r2SCAN+DMFT at 600 K with a fixed double counting, paramagnetic predicts that FeNiSi (Pnma) has a DMFT spectral gap in the paramagnetic state of 0.0 eV, a max. local √⟨m_z²⟩ (DMFT) of 2.00 Bohr magnetons and a maximum single-axis long-lived local moment of the paramagnetic phase from DMFT of 1.21 Bohr magnetons.
PBEsol+DMFT at 600 K, paramagnetic predicts that IrMg3O6 (R3, No. 146) (double counting: following, bands: pbesol, kelvin: 600) has a DMFT spectral gap in the paramagnetic state of 0.4 eV, a DMFT persistent local moment of 1.98 Bohr magnetons and an equal-time local moment from DMFT of 2.37 Bohr magnetons.
r2SCAN+DMFT at 600 K with a fixed double counting, paramagnetic gives GaTi4C3 (P6_3/mmc, No. 194) a DMFT spectral gap in the paramagnetic state of 0.0 eV, a DMFT mass enhancement 1/Z of 1.10, an equal-time local moment from DMFT of 1.5 Bohr magnetons and a DMFT persistent local moment of 0.04 Bohr magnetons.
r2SCAN+DMFT at 600 K with a fixed double counting, paramagnetic predicts that AlMnHf (Imma, No. 74) (double counting: fixed, bands: r2scan, kelvin: 600) has a DMFT spectral gap in the paramagnetic state of 0.0 eV and a max. local √⟨m_z²⟩ (DMFT) of 2.37 Bohr magnetons.